crystal, symmetry, theory, remark, result
Cu₂SiO₃, "Imm2, no. 44", r2SCAN+SOC, "The undoped crystal's own electrons and holes change the coefficient by 10 μV/K or more up to 10¹⁸ per cm³ at 600 K and up to 10¹⁹ at 900 K, and the second set's often at heavier doping and lower temperature too. Those values, of which some even have their sign reversed, hang on the gap, and on giving electrons and holes the same relaxation time. r2SCAN usually makes a gap too narrow. HSE06 gives these bands a gap of 2.34 eV; The holes are so heavy that they may hop rather than move in bands, which the calculation assumes", "undoped conductivity over relaxation time (a, 600 K) 0.0015 ×10¹⁸ per Ω m s; undoped conductivity over relaxation time (a, 900 K) 0.059 ×10¹⁸ per Ω m s; undoped conductivity over relaxation time (b, 600 K) 0.0018 ×10¹⁸ per Ω m s; undoped conductivity over relaxation time (b, 900 K) 0.069 ×10¹⁸ per Ω m s; undoped conductivity over relaxation time (c, 600 K) 0.0011 ×10¹⁸ per Ω m s; undoped conductivity over relaxation time (c, 900 K) 0.043 ×10¹⁸ per Ω m s"
InGa₂F₉, "P321, no. 150", r2SCAN, -, vibrational free energy (50 K) 55 meV/atom; vibrational free energy (100 K) 53 meV/atom; vibrational free energy (200 K) 42 meV/atom; vibrational free energy (298 K) 23 meV/atom; vibrational free energy (600 K) -75 meV/atom; vibrational free energy (1000 K) -262 meV/atom